orthorhombic TaC (No. 63) was studied in AM05 (remark: doubtful: it includes the strain energy of another functional's geometry), where its heat of formation equals -0.3 eV per atom. Experiment gives TaC (Fm-3m) a formation enthalpy of -143.6 kJ/mol (298 K). cubic Mo2CrMn (No. 225) was studied in DFT (r2SCAN), where its volumetric mass density equals 9.314 g/cc, its mean nearest-neighbor separation equals 2.586 Å, its lattice constant a equals 5.973 Å and its mean distance between the molybdenum site and the 8 closest atoms equals 2.586 Å. Within DFT (r2SCAN), trigonal Ga5AlAs4Sb2 (No. 156) is found to have an average volume per atom of 25 Å³ per atom. triclinic MgCdGe2As4 (No. 1) was studied in DFT-PBEsol, where its relative energy E_rel (reference: I-4 ordering) equals 0.302 meV atom⁻¹. orthorhombic MnNi3Te2Se2 (No. 35) was studied in hybrid DFT (HSE06), where its theoretical band gap E_g equals 0.0 eV. Within PET-OMat-S (machine-learned potential), Zr3MoSe6 (R-3) (remark: without LO-TO splitting) is found to have a highest phonon wavenumber at q = 0 (without LO–TO splitting) of 246 cm^-1. monoclinic MnSnSe4 (No. 10) (parallel (FM) spin order) was studied in hybrid DFT (HSE06), where its theoretical band gap E_g equals 0.0 eV. tetragonal Cr2Ir3Zn (No. 123) was studied in vdW-DF-cx, where its DOS near E_F (about ±0.2 eV) equals 0.767 states/eV per atom.